Computed values

DFT (PBEsol) run on Cs2Ga2Br5Cl (P1) finished: electron effective mass = 0.82 m_e
r2SCAN meta-GGA run on Al4 As2 In1 P3 (I4̄m2) finished: electron effective mass = 0.39 m_e
DFT (PBEsol) run on Pb1 Pt2 Si1 Zr2 (R3m) finished: electron effective mass = 0.93 m_e
GFN1-xTB (tight binding) run on C6 Hf1 Si5 (R3) (remark: doubtful) finished: electron effective mass = 5.30 m_e
DFT-LDA run on Li3 Na1 S4 Sr2 (Cm) (remark: doubtful) finished: electron effective mass = 0.65 m_e
SOGGA run on Ca1 Sr2 Te3 (P3̄m1) finished: electron effective mass = 0.32 m_e
r2SCAN meta-GGA run on Cs2 F4 O2 Os1 (C2/m) (remark: doubtful) finished: electron effective mass = 4.31 m_e
WC run on Ca3ZnN2O (P4/mmm) finished: electron effective mass = 1.03 m_e
DFT (PBEsol) run on Ba2SrB2O6 (R-3m) finished: electron effective mass = 0.52 m_e
DFT (PBEsol) run on Cd3 Se2 Te1 (I4̄m2) finished: electron effective mass = 0.04 m_e
mBJ run on Cs2ZnO2 (I4/mmm) finished: electron effective mass = 0.62 m_e
DFT-LDA run on Cd2ZnTe3 (Cmc21) finished: electron effective mass = 0.05 m_e
DFT (PBEsol) run on Cs1 Li1 Se2 Zn1 (I4̄m2) finished: electron effective mass = 0.19 m_e
r2SCAN meta-GGA run on C8 Si7 Sn1 (P4̄m2) (remark: doubtful) finished: electron effective mass = 0.36 m_e
HSE06 hybrid DFT run on chalcopyrite zinc silicon nitride finished: electron effective mass = 0.36 m_e
MS1 run on Ga2 In3 P7 Tl2 (R3m) finished: electron effective mass = 0.04 m_e
r2SCAN meta-GGA run on Ag1 F6 Hf1 Rb1 (P312) finished: electron effective mass = 0.69 m_e
DFT-LDA run on Mg2 P4 Si1 Sn1 (I4̄) (remark: doubtful) finished: electron effective mass = 0.60 m_e
HSE06 hybrid DFT run on As1 Pd1 Sc1 (F4̄3m) finished: electron effective mass = 0.53 m_e
DFT-LDA run on Br2 Cl1 Y1 (P1) (remark: doubtful) finished: electron effective mass = 1.73 m_e
r2SCAN meta-GGA run on Ca2 O3 V1 (Immm) (remark: doubtful) finished: electron effective mass = 1.45 m_e
TASK run on NaLiAl2Se4 (I-4) finished: electron effective mass = 0.53 m_e
DFT (PBEsol) run on MgAl4As4Se (R3m) finished: electron effective mass = 0.34 m_e
r2SCAN+rVV10 run on Cd3 Se1 Te5 Zn3 (Cm) finished: electron effective mass = 0.39 m_e